## monoclinic ZrO$_{2}$, (Si$_{Zr}$ + Ti$_{Zr}$) complex, charge -1, spin 1/2, about C1 symmetry, nucleus: Zr with 7 O at 2.06 to 2.29 Å, 3.34 Å from the atom with the most spin
PBEsol on HSE06 geometries results
remark: hardly checked against measurements for such a metal; the isotropic part is numerically unsure by about 3 MHz; the isotropic part lacks core polarization
⁹¹Zr isotropic hyperfine coupling constant: -4.85 MHz

## hafnium zirconium oxide (HfZrO$_{4}$) [Pc, No. 7], (La$_{Hf}$ + Si$_{Hf}$) complex, polar orthorhombic phase, Hf and Zr in alternate (001) planes, charge 0, spin 1/2, about C1 symmetry, nucleus: Zr with 7 O at 2.06 to 2.33 Å, 2.17 Å from the atom with the most spin
HSE06 results
remark: a lower, rearranged state exists; the isotropic part is numerically unsure by about 3 MHz; the isotropic part lacks core polarization
⁹¹Zr isotropic hyperfine coupling constant: -0.07 MHz